DFT results

Task: estimate the LDA result for a neutral S vacancy defect (Vac_S) (next to 2 Nb and 1 W) in a sheet of NbS₄W (36-site supercell).
Answer: height difference Δz between the highest and lowest atoms 3.187 angstrom, avg. 1NN radial relaxation around the defect (+ outward, − inward) 0.000 angstrom and largest host-atom relaxation distance 0.090 angstrom

Q: What does LDA give for a free-standing 2D crystal of ordered In₀.₇₅Ga₀.₂₅Se₀.₇₅S₀.₂₅?
A: The mixing enthalpy ΔH_mix with respect to In₃GaSe₄ and In₃GaS₄ in the same 2D structure is 0.693 meV/atom.

Q: What does PBEsol give for a sheet of CrCo3S4Br4 (remark: doubtful)?
A: The E_vac − EF is 5.8 eV.

Q: What does PET-OMat-S (machine-learned potential) give for a neutral Ni vacancy defect (Vac_Ni) (site 2 of 2) in MgNi₄S₈ in R3̄m, #166 (relative to the pure elements, supercell of 26 atoms)?
A: The E_f is 1.9 eV.

Task: estimate the HSE06 result for a slab cut parallel to the (112̄0) plane of AlAs₂B (roughly 9 Å in thickness, a {110} face of the cubic parent, outermost arsenic substituted with antimony).
Answer: calculated band gap 1.0 eV

Task: estimate the r2SCAN result for the (100) face of zircon-type GeO₄Th (10.9 Å thick layer).
Answer: ionisation energy 7.3 eV

Q: What does PET-OMat-S+D3(BJ) (machine-learned potential) give for Cd₂HgS₃ in Cmc2₁, #36?
A: The heat of formation is -0.5 eV per atom.

Task: estimate the PBEsol result for Hf substituting for Ti (Hf_Ti) in ordered BaZr₀.₅Ti₀.₅O₃ in Fm3̄m, #225 (1-in-4 replacement) (remark: doubtful).
Answer: substitution energy E_sub -0.8 eV

Task: estimate the PW91 result for Li2FeNiO4 in I-4m2 (remark: doubtful: it includes the strain energy of another functional's geometry).
Answer: heat of formation -1.5 eV per atom

Task: estimate the PBEsol result for a neutral Ga-on-Sb antisite (site 1 of 5) in Ga3In2Sb5 in R3m (30-atom cell).
Answer: near-Fermi-level density of states (DOS, window half-width ≈ 0.4 eV) 0.183 states/eV per atom

Q: What does LDA give for AlN₄Sc₂Y in R3m, #160?
A: The cell volume per atom is 11 A^3/atom.

Task: estimate the MACE-MPA-0 (machine-learned potential) result for KTiSe2 in R3m.
Answer: single-crystal elastic constant C44 26.10 GPa, Poisson's ratio from the Hill-averaged bulk and shear moduli 0.261, polycrystalline longitudinal elastic wave velocity vl 4.219 km/s, transverse elastic wave velocity in the polycrystal 2.400 km/s and Debye temperature (elastic) 273.8 K